| Compound | Case | Functional | Remark | Bader charge of the kicked Si (before the kick) [e] | Mean Bader charge of the Si bonded to it (before the kick) [e] |
|---|---|---|---|---|---|
| H/Si(110) (initially one H atop each surface Si) with 0.8 × 10¹⁴ cm⁻² of added HCl | recoil ejection of SiH2 from the surface, whole SiH2 group kicked along the outward surface normal, 2 Si–Si bonds to the surface, group's Si atom 1.36 Å below the topmost atom, 1.25 nm² cell, 0 K | DFT (r2SCAN) | Bader's method divides the host's own bonds unreliably | 1.34 | 0.58 |